First-principles data

crystal & system & functional & force pulling the Zn back (at 125.52 fs) [eV/Å] & force pulling the Zn back (at 180.72 fs) [eV/Å] \\
\hline
bare zinc-blende ZnS(110) & recoil ejection of Zn from the surface, kick along the outward normal to the Zn atom, which has 3 Zn-S bonds to the surface and lies 0.56 Å below the highest atom, 1.22 nm² cell at 0 K, one trajectory after a recoil of 7.413 eV & r²SCAN molecular dynamics & 1.10 & 0.07 \\